{"compound": "CsNa₈Br", "space_group": "R3m", "method": "phonons alone in r2SCAN, at 300 K", "electron mean free path λ at 300 K (r2SCAN) [nm]": 16.9}